DFT results

Crystal  Space group  System  Method  Remark  Result  measured
(110)-oriented NbRhRuSc surface  F-43m  film thickness 6.7 Å  LDA  -  D(E) averaged from about 0.2 eV below to about 0.2 eV above E_F 0.785 states/eV per atom  -
HfPdSb  Pnma  Bi_Sb defect, 1/8 substitution  LDA  doubtful: it includes the strain energy of another functional's geometry  substitutional energy 1.0 eV  -
(100)-oriented AlB5N6 surface  C2  film thickness 4.0 Å  r²SCAN+rVV10  -  computed bandgap energy 0.7 eV  -
(11-20)-oriented CrKS2 surface  P-3m1  film thickness 7.2 Å  TPSS  -  maximum local spin moment 3.021 μB  -
Cu2HfSe3  P21/m  -  PBEsol  -  median photon energy hν for optical transitions 2.965 eV  -
GeSe3Tl2  P-1  As_Se defect (site 2 of 3), 1/18 substitution  HSE06  -  computed widest gap in the density of states around E_F 1.354 eV; computed occupied-unoccupied gap 0.000 eV  undoped GeSe3Tl2 (triclinic, P-1): band gap = 1.7 eV
CrP4  -  (001)-oriented film, thickness ≈ 11 Å  vdW-DF-cx  -  electron work function 5.3 eV  -
IrPTe  Pca21  -  HSE06  -  atomic volume 18 A^3/atom  -